Calculated properties

Crystal	Symmetry	System	Method	Remark	Result	lab value
La6NpTa17O54	P-1	-	DFT (r2SCAN)	-	largest atomic magnetic moment 1.73 Bohr magnetons; Js 0.00 T; FM stabilisation energy against the most favourable competing order -2 meV per magnetic atom	-
ThRu3	P4/mbm	-	DFT (r2SCAN)	-	formation energy per atom -0.2 eV per atom	-
Li3Zn4NbS8	P-4	-	hybrid DFT (HSE06)	-	theoretical energy gap 1.9 eV	-
BaMg2As2	I4/mmm	-	DFT (r2SCAN)	-	cell volume per atom 26 Å³ per atom	-
YAlO3	R-3c	(12-32) surface	DFT (r2SCAN)	-	surface energy 1.6 J m⁻²	-
LiIn2Al2As3Te2	I-4m2	-	hybrid DFT (HSE06)	-	theoretical energy gap 1.7 eV	-
NaSbTe2	C2/c	-	r2SCAN+rVV10	-	ρ 5.14 g/cm³; energy relative to competing phases 7 meV atom⁻¹; cohesive energy 2.76 eV per atom	NaSbTe2 (cubic, Fm-3m): density = 5.24 g/cm³ (calculated from lattice parameters; quenched, metastable)
Sr2HfGeO6	Fm-3m	(2 1 0) surface	DFT (r2SCAN)	-	surface energy 1.6 J m⁻²	-
FeCoNiGa	F-43m	-	DFT (r2SCAN)	-	bulk elastic modulus 185 GPa	-
CaPdBi	Pnma	(1 0 1) surface, slab: large	DFT (r2SCAN)	-	DFT-r2SCAN adsorption energy of atomic hydrogen -0.22 eV; DFT-r2SCAN CO adsorption energy -1.33 eV; ΔE(H*) − ΔE(CO*) computed with r2SCAN 1.11 eV	-
Co2Ni6Be3ZnSi4	F-43m	-	DFT (r2SCAN)	-	weighted surface energy γ̄ (Wulff shape) 1.73 J m⁻²; equilibrium morphology flatness 1; elongation of the equilibrium crystal habit 1; formation energy of a 5-nanometer particle -0.300 eV per atom	-
KGd3MgHfO8	P-421m	-	DFT (r2SCAN)	-	G-modulus 55 GPa; tensile modulus 143 GPa	-
MgHfN2	I41/amd	H_i	DFT (r2SCAN)	in a cell of 24 atoms	relaxation volume of one H interstitial 1.9 Å^3	-
RbTaTeO6	P-31c	-	DFT (r2SCAN)	-	formation energy per atom -2.1 eV per atom	-
OsSiAsP	Pnma	(100) surface	DFT (r2SCAN)	-	VBM depth below vacuum 5.1 eV	-
Sr6Pb12(OH)4S15Br2	Cm	-	vdW-DF3-opt2	-	ρ 5.94 g/cm³; energy relative to competing phases 25 meV atom⁻¹	-
Pt5In3	R3m	neutral V_Pt	DFT (r2SCAN)	-	net magnetic moment of the vacancy supercell relative to the pristine supercell 0.00 Bohr magnetons	-
CoMnN2	I-42d	-	DFT (r2SCAN)	-	cell volume per atom 10 Å³ per atom	-
NaAg2Te2	P-3m1	-	DFT (r2SCAN)	-	G-modulus 7 GPa; tensile modulus 18 GPa	-
TaCo2Ir	I4/mmm	-	DFT (r2SCAN)	-	largest atomic magnetic moment 1.19 Bohr magnetons; Js 0.19 T; absolute DOS spin polarization at EF 29 %; FM stabilisation energy against the most favourable competing order -8 meV per magnetic atom	-
Bi2O5	C2/c	-	hybrid DFT (HSE06)	-	theoretical smallest direct band-gap energy Eg,dir 0.44 eV; bandgap calculated with spin–orbit coupling (SOC) 0.43 eV	-
GdBi31O16Se32	P4mm	-	hybrid DFT (HSE06)	-	theoretical energy gap 1.2 eV	-
6H-BaFeO3	P63/mmc	-	r2SCAN+U	-	formation energy per atom -2.2 eV per atom	-
CaNi5	P6/mmm	-	DFT (r2SCAN)	-	G-modulus 71 GPa; tensile modulus 183 GPa	-
Ba4Sr4CaCd3Mo4O24	P-1	-	DFT (r2SCAN)	-	cell volume per atom 14 Å³ per atom	-
LiAcMgN2	P2/m	-	DFT (r2SCAN)	-	optical dielectric constant calculated with r2SCAN 6.34	-
BeMoO4	I-4	-	DFT (r2SCAN)	-	formation energy per atom -2.4 eV per atom	-
K2Sc9Te10	P-3m1	-	r2SCAN+rVV10	-	formation energy per atom -1.3 eV per atom	-
Tm3Al5O12	Pm	-	DFT (r2SCAN)	-	bulk elastic modulus 192 GPa	-
LuTi4C2O4	P2/m	-	DFT (r2SCAN)	-	net magnetic moment μ 0.0 μ_B/atom	-
Ba2Sb	I4/mmm	-	r2SCAN+rVV10	-	G-modulus 17 GPa; tensile modulus 41 GPa	-
Bi2OS2	Pnma	-	r2SCAN+D4	-	cell volume per atom 24 Å³ per atom	-